Calculated properties

At the r²SCAN+rVV10 level, triclinic Ag2Br6CuPd in P1, No. 1 shows a formation energy per atom of -0.4 eV/atom. According to r2SCAN, hexagonal In9Ni2Sr in P6/mmm, No. 191 has a formation energy per atom of -0.2 eV/atom. According to r²SCAN+rVV10, triclinic C22H34Al2N2 in P-1, No. 2 has a formation energy per atom of -0.1 eV/atom. At the r2SCAN level, Y3MgN in Pmmm shows a formation energy per atom of -0.8 eV/atom. According to r2SCAN, tetragonal Al2Cu2Sc in I4/mmm, No. 139 has a formation energy per atom of -0.3 eV/atom. According to r²SCAN+rVV10, Mn2CrTe4 in Imma has a formation energy per atom of -0.4 eV/atom. At the r2SCAN level, tetragonal NiPtSi in P4/nmm, No. 129 shows a formation energy per atom of -0.7 eV/atom. At the r2SCAN level, orthorhombic Ba2Pd2Si in Fdd2, No. 43 shows a formation energy per atom of -0.7 eV/atom. At the r2SCAN level, orthorhombic AgLaSi2 in Cmcm, No. 63 shows a formation energy per atom of -0.6 eV/atom. According to r²SCAN+rVV10, simple cubic Sb has a formation energy per atom of 0.0 eV/atom. Experiment gives Sb (amorphous, IV explosive) a formation enthalpy of 2.54 kcal/mol (298 K). According to r²SCAN+rVV10, C26H20O4 in P-1 has a formation energy per atom of -0.1 eV/atom. At the r²SCAN+rVV10 level, rhombohedral Ac2LiSe6U in R3, No. 146 shows a formation energy per atom of -1.8 eV/atom.